PBEsol on r2SCAN geometries run on aluminum in place of an titanium atom in amorphous Ru50Ti50, mean over sites (remark: the same calculation in r2SCAN missed its lab check; a learned potential made the glass; only 1 site gave a value; sites were chosen for an easy hop of the host's atom) finished: relative activation energy for vacancy hopping vs Ti (barrier difference less binding) = 0.09 eV
RPBE on r2SCAN geometries run on Ga on Ti's site in amorphous Ti42C17N41, mean over sites (remark: not checked against measurements; a learned potential made the glass; some hops end in hardly any well; some hops differ from the host atom's; sites were chosen for an easy hop of the host's atom) finished: relative activation energy for vacancy hopping vs Ti (barrier difference less binding) = -1.23 eV
RPBE on r2SCAN geometries run on potassium in place of an titanium atom in amorphous Ti42C17N41, mean over sites (remark: not checked against measurements; a learned potential made the glass; some hops differ from the host atom's; only 1 site gave a value; sites were chosen for an easy hop of the host's atom) finished: relative activation energy for vacancy hopping vs Ti (barrier difference less binding) = -1.00 eV
r²SCAN run on silver in place of an titanium atom in amorphous TiSi, mean over sites (remark: not checked against measurements; a learned potential made the glass; some hops differ from the host atom's; only 2 sites gave a value; sites were chosen for an easy hop of the host's atom) finished: relative activation energy for vacancy hopping vs Ti (barrier difference less binding) = -0.81 eV
PBEsol on r2SCAN geometries run on Au on Ti's site in amorphous Ti42C17N41, mean over sites (remark: not checked against measurements; a learned potential made the glass; some hops differ from the host atom's; some hops don't start from their lowest state; only 2 sites gave a value; sites were chosen for an easy hop of the host's atom) finished: relative activation energy for vacancy hopping vs Ti (barrier difference less binding) = -1.61 eV
RPBE on r2SCAN geometries run on rhodium in place of an titanium atom in amorphous Ru50Ti50, mean over sites (remark: the same calculation in r2SCAN missed its lab check; a learned potential made the glass; only 1 site gave a value; sites were chosen for an easy hop of the host's atom) finished: relative activation energy for vacancy hopping vs Ti (barrier difference less binding) = 0.02 eV
PBEsol on r2SCAN geometries run on tin in place of an titanium atom in amorphous TiSi, mean over sites (remark: not checked against measurements; a learned potential made the glass; other atoms move most in some hops; some hops end in hardly any well; some hops differ from the host atom's; sites were chosen for an easy hop of the host's atom) finished: relative activation energy for vacancy hopping vs Ti (barrier difference less binding) = -0.56 eV